formula; space group; system; functional; remark; result
Zr2SbP(11-20) surface; P6_3/mmc, #194; thickness t = 3.8 Å; BEEF-vdW; doubtful: it includes the strain energy of another functional's geometry; γ_surf 1.21 J m⁻²
Sc4C3; I-43d; -; DD-RSH-CAM; -; "calculated largest E_g near the Fermi energy 0.909 eV; calculated occupied-unoccupied gap 0.909 eV"
Ru4Co3Ir5; C2, #5; -; TM; -; "density of states within about 0.4 eV of the Fermi energy 1.095 states/eV per atom; degree of spin polarisation around E_F -7.83 %; maximum spin magnetic moment on a single atom 1.148 Bohr magnetons"
In3Sn(111) surface; Pm-3m, #221; thickness t = 5.4 Å; LDA; doubtful: it includes the strain energy of another functional's geometry; γ_surf 0.49 J m⁻²
VCoNi2Si5; Imm2; (010) surface, 7.6 Å film; PBEsol; -; vacuum work function 4.83 eV
Hf2MnB2; P4/mbm, #127; Re-on-Mn substitution, 1 in every 6 substituted; MS-B86bl; -; density of states within about 0.4 eV of the Fermi energy 0.360 states/eV per atom
CoNi3(11-20) surface; P-6m2, #187; thickness t = 6.1 Å; SevenNet-0 (machine-learned potential); -; γ_surf 2.04 J m⁻²
VCo; Pm-3m, #221; -; PBEsol+DMFT; -; "highest long-lived on-site d-electron moment in the paramagnetic (PM) phase 0.822 Bohr magnetons; max. d-shell μ_inst 1.988 Bohr magnetons; QP mass enhancement 2.232"
ScInAlN3; P3m1, #156; Hg-on-In substitution (site 1 of 2), 1 in every 6 substituted; LDA; doubtful: it includes the strain energy of another functional's geometry; ΔE_sub 3.27 eV
Mg6ZnGa; Amm2; Cd substituting for Ga, 1 in 8; r²SCAN+D3(BJ)+SOC; doubtful: it includes the strain energy of another functional's geometry; ΔE_sub -0.05 eV
InBiS; -; atomically thin sheet; HSE06; -; electron affinity 3.21 eV
CoPtCu4; P-3m1, #164; -; PET-OMat-S (machine-learned potential); -; cell volume per atom 12.5 Å³ per atom
BiSbSTe2; P1, #1; neutral Sb vacancy (6-fold site), 30-atom cell, μ_i = μ_i(pure element); r²SCAN+D4; doubtful: it includes the strain energy of another functional's geometry; E_f 2.07 eV
Sr2HfS4(100) surface; Pbam, #55; thickness t = 7.3 Å; PBEsol; -; valence band maximum below the vacuum level 4.74 eV
Nb2Ru(10-10) surface; P-3m1, #164; thickness t = 7.8 Å; r2SCAN; -; γ_surf 2.74 J m⁻²
Zr2NiGe2(010) surface; C2/m, #12; thickness t = 7.9 Å; PBEsol; -; density of states within about 0.2 eV of the Fermi energy 0.795 states/eV per atom
MnFe2Ni; R-3m, #166; -; PBEsol; doubtful; cell volume per atom 10.3 Å³ per atom
Sc3Ni8Sn; Cm; neutral Ni vacancy (site 1 of 4), 36-atom cell, from the pure elements; r²SCAN+rVV10; -; E_f 1.45 eV
RuCuO4; Pnc2, #30; Fe-on-Ru substitution, 1 in every 4 substituted; r2SCAN; doubtful: the cells may be in different spin or electronic states, so their differences needn't come from the stated change; ΔE_sub -0.38 eV
AgGeAsO5; C2/c, #15; neutral O vacancy (site 2 of 3), periodic cell with 32 atoms; HSE06; -; "calculated largest E_g near the Fermi energy 2.658 eV; calculated occupied-unoccupied gap 2.658 eV"
FrK2As; Fm-3m; Cs substituting for K, 1 in 16; HSE06; doubtful: the k-mesh, or the interpolation on it, may be too coarse; calculated largest E_g near the Fermi energy 1.030 eV
Co5Ge3(10-11) surface; P6_3/mcm, #193; thickness t = 5.6 Å; r2SCAN; -; magnetization M 0.96 μB per atom
RbLaSe2(11-20) surface; R-3m, #166; thickness t = 17.6 Å; HSEsol; -; valence band maximum below the vacuum level 4.81 eV
InGaS2; Cm; -; HSE06+D3; -; calculated smallest direct gap 2.856 eV